Calculated properties

1. Si(100)-(2×1), with one Br on each dimer atom, etch step (*Si)2SiBr2 + HBr(g) → (*Si)SiBr3 + *SiH (HBr breaking the Si-Si back bond; once the site has reacted with 1 Br2), 1.18 nm² cell: r²SCAN+rVV10 (remark: includes the strain of a crowded layer; one ligand starts as a bridge to another atom; other bonds change too; the saddle covers only a later part of the step) zero-point correction to the activation barrier from the adsorbed state -0.03 eV, zero-point correction to the apparent activation barrier, measured from the separated reactants -0.01 eV
2. otherwise H-covered AlN(0001), reaction C2H5* + H* → C2H6(g) (recombinative desorption) at two neighbouring top atoms (Al-C2H5 and Al-H), H on three top atoms in four, 1.00 nm² cell: r²SCAN+rVV10 zero-point correction to ΔE_rxn, to the separated products 0.03 eV
3. the reaction CH3OH* → CH2OH* + H* on Mo(321) precovered with 1.2 PhEt per nm², 1.67 nm² cell, PhEt: ethylbenzene: harmonic transition-state theory on RPBE//rev-vdW-DF2 log10(k_f/s⁻¹) at 200 °C 4.8, log10(k_f/s⁻¹) at 300 °C 6.2, log10(k_f/s⁻¹) at 400 °C 7.1, log10 of the reverse rate constant in s⁻¹ at 300 °C, per site at unit coverages 0.1
4. Rh(111) (clean surface), Al atom (bonded to N, and to 3 Rh of the surface) of intact adsorbed AlH3(NMe3), surface coverage 1.01 nm⁻²: r²SCAN ΔSCF on r²SCAN+rVV10 geometries (remark: not checked against measurements; partly dissociated, with a bond stretched by over 18%) core-level Al 2p3/2 binding-energy shift (relative to Al bonded to 3 H and N in gaseous AlH3(NMe3), after adding the adsorbate-free surface's work function) -0.01 eV, initial-state part of the Al 2p3/2 shift (relative to Al bonded to 3 H and N in gaseous AlH3(NMe3), after adding the adsorbate-free surface's work function) 2.98 eV, final-state (screening) part of the Al 2p3/2 shift (relative to Al bonded to 3 H and N in gaseous AlH3(NMe3), after adding the adsorbate-free surface's work function) -2.99 eV
5. Zr(C2H5)Cl3 adsorbed on Al-terminated D023-ZrAl3(110): rev-vdW-DF2 C–C bond distance in the adsorbate 1.54 angstrom, longest Zr–Cl bond in the adsorbed species 2.56 angstrom
6. 4H-SiC(0001), with one H on each top Si atom, etch step (*C)Si(OH)3 + H2O(g) + H2O(g) → *CH + H2O(g) + Si(OH)4(g) (H2O breaking the last Si-C back bond, with a second H2O as the proton's relay; once the site has reacted with 2 H2O), 0.98 nm² cell: r²SCAN+rVV10 (remark: on the hexagonally stacked one of this polytype's two terraces) highest occupied level of the slab relative to the vacuum level before reaction -5.64 eV, position of the slab's lowest empty level prior to reaction, with the vacuum level set to zero -2.83 eV
7. Si on C's site near the interface of nitrided SiO2 on the polar faces of 4H-SiC, 6.4 Å into the 4H-SiC from interface 1, the Si face, (0001), of 4H-SiC against nitrided SiO2, at a site bonded to 4 Si: hybrid DFT (HSE06) (remark: one site in one model; shallow levels aren't counted) q(E_F = E_VBM), 4H-SiC 1 e, stable defect charge in the n-type limit (E_F = E_CBM) of 4H-SiC 0.00 e
8. gaseous Co(MeCp), name: (methylcyclopentadienyl)cobalt: binary-encounter-Bethe (BEB) theory on G0W0 levels//ωB97X-D3(BJ) (remark: not checked against measurements) total electron-impact ionization cross section at 8 eV 0.289 Å², total electron-impact ionization cross section at 10 eV 1.21 Å², total electron-impact ionization cross section at 12 eV 2.21 Å², total electron-impact ionization cross section at 15 eV 4.40 Å², total electron-impact ionization cross section at 20 eV 8.44 Å², total electron-impact ionization cross section at 30 eV 14.3 Å²
9. the aqueous cleavage of the Ge-Ge bond of Ge(GeH3)(OH)2-GeH3 (a cluster model of germanium) by F⁻, 6 further explicit waters, etchant at 1 mol/L, associative path: r²SCAN-D4/SMD//B3LYP-D4 (remark: this method missed its lab check; the change with temperature is unreliable; ωB97M-V's barriers for Ge and SiGe are far above those from measured etch rates) log10 of the pseudo-first-order Eyring rate constant per bond in s⁻¹ at 80 °C and 1 mol/L etchant -3.5
10. interstitial oxygen near the interface of a HfO2/SiO2 stack on Si0.5Ge0.5(001) strained to the Si lattice, interface 1 (upper Si0.5Ge0.5(001) against SiO2) + 0.8 Å into a-SiO2, 2 Si bonds at charge 0, 2 Si bonds at charge -2: HISS (remark: one site in one model; includes a wider rearrangement of the stack; its rebonding leaves an atom further out short of a bond; not converged with the cell's size; its depth differs with its charge; the same calculation in HSE06 missed its lab check) effective correlation energy U for defect charge q = -1 0.46 eV
11. bare monoclinic ZrO2(-111), surface Zr atom (bonded to 7 O, and to O of the adsorbate; 1.4 Å below the adsorbate-free surface's top heavy atom) beside reacted SiMe3(OMe) (split into C3H9Si (on O) and CH3O (on Zr)), coverage 0.75 per nm²: r²SCAN ΔSCF on r²SCAN+rVV10 geometries (remark: its lab check passed, but had no case like this; other products may be lower; less sure for a transition metal in a compound) Zr 3d5/2 chemical shift referenced to the substrate's own Zr 3d5/2 line -0.29 eV, Zr 3d5/2 initial-state shift vs. the substrate line -0.35 eV, screening component of the substrate-referenced zirconium 3d5/2 binding-energy shift 0.06 eV
12. alpha-aluminum(III) oxide, fluorine-zirconium pair (F_O–Zr_Al), spin-1/2 center with charge -1 and roughly C1 symmetry: PBEsol on HSE06 geometries sum of Al atomic spin populations 0.17 electrons, sum of F atomic spin populations 0.07 electrons, sum of O atomic spin populations 0.22 electrons, sum of Zr atomic spin populations 0.54 electrons
13. amorphous phase of In-Ga-Zn-O with 10:1:1 cation stoichiometry, O atom (bonded to 4 In; 3.33 Å from the defect) at an O vacancy holding two H (charge +2; as one H on metal and a hydroxyl; the missing O was bonded to 3 In and 1 Ga; nearest metals Ga at 1.8 Å, In at 2.2 Å, In at 2.5 Å, In at 2.8 Å and In at 3.6 Å): HSE06 on r²SCAN geometries (remark: such values missed their lab check; a learned potential made the glass; includes a lasting rearrangement of the glass; the sign means little, as η is near 1) ¹⁷O QCC (C_Q) 1.59 MHz
14. Ti2AlC [P63/mmc], Cd migration by the vacancy mechanism, on Al's site, paired with a vacancy of Al: optB86b-vdW on r²SCAN geometries (remark: not checked against measurements) impurity–vacancy binding energy (positive if attractive) 0.11 eV
15. C-type yttrium sesquioxide, scandium atom occupying an yttrium lattice site, charge +1, spin 1/2, on the Y site with 6 O at a mean 2.28 Å, about C1 symmetry, nucleus: O with 1 Sc at 2.29 Å and 3 Y at 2.34 to 2.64 Å, with the most spin: PBEsol on HSE06 geometries Fermi contact hyperfine coupling a_iso of ¹⁷O -17.2 MHz, ¹⁷O anisotropic hfi parameter (A∥ − a)/2 -67.5 MHz, ¹⁷O nuclear quadrupole coupling e²Qq/h -8.10 MHz, spin density integrated over the atom's Voronoi cell 0.472 electrons
16. HfZrO4 (hafnium zirconate) [Cmmm, #65], gold atom occupying a zirconium lattice site: DD-RSH-CAM photoluminescence linewidth at 300 K for recombination of a conduction-band electron with the defect in charge state -1 0.87 eV
17. a free-standing (001) film of 6 cation layers cut from antipolar orthorhombic (Pbca) ZrO2, indexed on a 10.1 × 5.3 × 5.1 Å cell, bare, doped with 1 Ti for Zr per 53 Å² cell, dopants in the second cation layer: LDA on r²SCAN+rVV10 geometries (remark: the same calculation in r2SCAN+rVV10 missed its lab check; includes a lasting rearrangement of the host) Ti seg. energy vs. mid-film position (favorable when negative) -0.158 eV per Ti
18. reaction Pt(CH2CHCH2)2(g) → Pt(s) + 7/4 CH2CCH2(g) + 3/4 CH4(g): RPBE//rev-vdW-DF2 (remark: this method missed its lab check, putting depositions too far uphill) ΔE_elec of reaction 0.70 eV, ΔG at 200 °C with each gas at 1 bar -0.65 eV, ΔG at 300 °C with each gas at 1 bar -0.89 eV, ΔG at 400 °C with each gas at 1 bar -1.14 eV
19. wurtzite GaN with Be on 25% of the cation sites and Ge on 25% of the cation sites, stress-free, one quasi-random Ga24Be12Ge12N48 cell: DFT (r2SCAN) (remark: the same calculation in r2SCAN+rVV10 missed its lab check) ε_∞ perpendicular to c 5.26, high-frequency dielectric constant parallel to the c axis 5.42
20. isolated neutral Tc–Re diatomic system, lowest-energy electronic state found: scalar-relativistic r²SCAN highest occupied molecular orbital (HOMO) energy at r = 0.8 Å -4.68 eV, highest occupied molecular orbital (HOMO) energy at r = 0.9 Å -4.45 eV, highest occupied molecular orbital (HOMO) energy at r = 1 Å -4.32 eV, highest occupied molecular orbital (HOMO) energy at r = 1.1 Å -4.21 eV, highest occupied molecular orbital (HOMO) energy at r = 1.2 Å -3.46 eV, highest occupied molecular orbital (HOMO) energy at r = 1.3 Å -3.67 eV
21. α-cristobalite SiO2(101) with 4.9 single silanols per nm², reaction O-Ta(NMe2)4* + H2O + H2O → O-Ta(NMe2)3(OH)* + HNMe2 + H2O (co-reactant's ligand exchange; following O-H* + Ta(NMe2)5 → O-Ta(NMe2)4* + HNMe2; the grafted Ta is bonded to one O of the surface), 1.63 nm² cell: HSE06-D3(BJ)//r²SCAN+rVV10 (remark: not checked against measurements) E_ads of both molecules co-adsorbed before reaction, negative when bound -1.18 eV, reaction energy after byproduct desorption, relative to the separated reactants -0.38 eV, E_rxn at the preferred site among those considered (non-interacting reactants to non-interacting products) -0.65 eV, reaction energy from isolated reactants to adsorbed products (before desorption) -1.56 eV, ΔE_des of both gas products 1.18 eV
22. interstitial O in non-crystalline Ga-Zn oxide of metal ratio Ga:Zn = 1:5, at a site where it relaxes in charge state 0 to a peroxide ion, with O–Zn bonds of 2.02, 2.03 and 2.10 Å on one O and 1.96 and 2.16 Å on the other: DD-PBE0 (remark: a learned potential made the glass; not checked against measurements, and a related check on crystals missed; a single hole may be bound too weakly; one site in one model; a lower form exists; includes a lasting rearrangement of the glass) (1−/2−) charge transition level below the CBM 1.97 eV, (1−/2−) charge transition level above the VBM 1.57 eV
23. NiAl [Pm-3m], randomly placed Cu atoms on Ni sites, 6.1 per 100 lattice sites, or 12% of the Ni sites: r²SCAN on PBEsol geometries Fermi-level DOS per atom 0.34 states/(eV atom)
24. amorphous In-Ga oxide (In:Ga = 1:2), O atom (bonded to 2 In and 2 Ga; 2.63 Å from the defect) at an O vacancy holding two H (charge +2; as one H on metal and a hydroxyl; the missing O was bonded to 3 Ga; nearest metals Ga at 1.8 Å, Ga at 2.3 Å, Ga at 2.7 Å, Ga at 3.0 Å and Ga at 3.0 Å): LAK on r²SCAN geometries (remark: such values missed their lab check; a learned potential made the glass) ¹⁷O QCC (C_Q) -0.88 MHz